DFT results

compound  space group  system  method  remark  result
cubic SiC (3C, F-43m) with 3.12% of the carbon atoms replaced by titanium (1.5×10²¹ cm⁻³)  -  periodic array of neutral dopants, at the undoped r2SCAN lattice, site symmetry 3m, no spin-orbit coupling  TASK on r2SCAN geometries  not checked against measurements  theoretical mean energy of the lowest dopant-induced gap band relative to the valence-band maximum 1.27 eV; theoretical bottom of the lowest-lying impurity band within the bandgap, relative to the VBM 1.08 eV; theoretical upper band edge of the lowest dopant band within the bandgap, referenced to the VBM 1.42 eV; percent occupancy of the lowest impurity band in the forbidden gap 100 %; fraction on Ti of the lowest impurity band in the gap 45 %; weight on Ti neighbor sites of the lowest-lying impurity band in the gap 22 %
alpha-quartz GeO2  P3121  N on O's site next to interstitial H, charge 0, C1 symmetry, atom: the defect's H, with 1 N as neighbours  r2SCAN  -  H···O distance to the nearest acceptor that the N–H bond points toward 2.24 Å; N···O distance to the nearest acceptor that the N–H bond points toward 3.26 Å; donor–hydrogen–acceptor angle for N–H and the nearest acceptor it faces (O) 171 degrees